[DFT (PBEsol)] ZrGeSi2O8 (space group Cmm2): hole eff. mass (directional harmonic avg.) = 1.700 m_0
[DFT (PBE)] forsterite (Mg2SiO4) (space group Pnma): hole eff. mass (directional harmonic avg.) = 2.210 m_0
[PBE+D3(BJ)] Ga3Al3P5As (space group Pmm2), +1% uniaxial strain along [100]: hole eff. mass (directional harmonic avg.) = 0.265 m_0
[AM05] Al2B2N3As (space group Pmm2) (remark: doubtful): hole eff. mass (directional harmonic avg.) = 0.396 m_0
[DFT-LDA] cubic perovskite PbSnO3 (space group Pm-3m) (remark: doubtful): hole eff. mass (directional harmonic avg.) = 1.413 m_0
[vdW-DF-cx] Zr3Si3N8 (space group R-3m): hole eff. mass (directional harmonic avg.) = 0.623 m_0
[DFT-LDA] ordered BaHf0.25Zr0.75O3 (space group Im-3m), -2% equibiaxial strain in (001): hole eff. mass (directional harmonic avg.) = 1.143 m_0, ΔE vs. the undeformed cell = 15.72 meV/atom, direction-averaged in-plane stress σ_ip (positive for tension) = -8.934 GPa
[DFT-LDA] ordered GaP0.25As0.25Sb0.5 (space group I-4): hole eff. mass (directional harmonic avg.) = 0.085 m_0